Formula; Symmetry; Case; Theory; Remark; Result
Al5GaP2As4; C2; -; r²SCAN; -; "average distance from Al to its 6 nearest neighbors 2.599 Å; average distance from Ga to its 6 nearest neighbors 2.631 Å"
Sc3CoCu2; Cmmm; neutral Sc vacancy (8-fold site), 24-atom cell, from the pure elements; GGA-PBEsol; -; formation energy 1.8 eV
zirconium disulphide; -; nitrogen atom occupying a sulfur lattice site in a sheet, 1 in 24; HSE; doubtful; work function φ 7.0 eV
(100)-oriented orthorhombic IrBa₂O₃ surface; Immm; 7.7 Å film; GGA-PBEsol; -; specific surface energy 1.2 J m⁻²
(010)-oriented monoclinic SnKH surface; P2₁/m; 9.2 Å film; HSE; -; conduction band minimum below the vacuum level 2.6 eV
(112̄0)-oriented rhombohedral GdBaO₂ surface; R3̄m; 7.1 Å film; HSE; -; calculated E_gap 0.0 eV
orthorhombic Ni₂CaO₅; Cmcm; -; r²SCAN; not the ground state; "mean density of states in a window of roughly ±0.4 eV centred on EF 0.279 states/eV per atom; spin polarization near the Fermi level -2.93 %; maximum local spin moment 1.126 Bohr magnetons"
orthorhombic VMo₂WTe₈; Pmm2; neutral tellurium-site vacancy (site 3 of 4), 24-atom cell; rVV10; doubtful: the cell, or its vacuum, may be too small for this result; "mean density of states in a window of roughly ±0.4 eV centred on EF 0.386 states/eV per atom; spin polarization near the Fermi level 4.60 %; total spin moment ms of the cell 1.264 Bohr magnetons; maximum local spin moment 1.327 Bohr magnetons"
monoclinic KH₃Cu₂P₂O₈F₂; C2/m; neutral fluorine self-interstitial, 36-atom cell; GGA-PBEsol; -; "total spin moment ms of the cell 3 Bohr magnetons; maximum local spin moment 0.582 Bohr magnetons"
monoclinic Sn₃Au₈Ba₃; C2/m; -; PET-OMat-S (machine-learned potential); -; E_f -0.6 eV per atom
ZrPd14Au; P4/mmm; neutral Pd vacancy (site 5 of 5), 32-atom cell; r²SCAN; -; "mean radial shift ⟨Δr⟩ of the defect's first neighbours (negative if inward) -0.045 Å; largest displacement of a host atom 0.069 Å"
R-phase bismuth iron oxide; -; tellurium atom occupying an iron lattice site, 1 in 8; MS-PBEl; doubtful: it includes the strain energy of another functional's geometry; substitutional energy 2.9 eV
hexagonal SnGe₅; P6₃mc; -; OFR2; -; calculated HOMO-LUMO gap 0.000 eV
(112̄0)-oriented rhombohedral HgCaBr₂ surface; R3̄m; 4.1 Å film; r²SCAN; -; conduction band minimum below the vacuum level 2.3 eV
rhombohedral Sn₄AgPd₂; R3̄m; -; MACE-MPA-0 (machine-learned potential); -; E_f -0.3 eV per atom
monoclinic TaZr₂Se₅Te; Cm; freestanding sheet, 1 layer; HSE06+D3(BJ); doubtful; work function φ 5.0 eV